compound & case & theory & remark & core-level Si 2p3/2 binding-energy shift (relative to Si bonded to 2 H and 2 Cl in gaseous SiH2Cl2) [eV] \\
\hline
clean In$_{0.5}$Ga$_{0.5}$As(110) surface & Si atom (in ClH2Si; bonded to 2 H and Cl, and to As of the surface) of reacted SiH2Cl2 (split into ClH2Si (on As) and Cl (on Ga)), coverage 0.69 per nm² & PBEsol ΔSCF on r²SCAN+rVV10 geometries & not checked against measurements; the alloy is an ordered stand-in; other products may be lower & -2.59 \\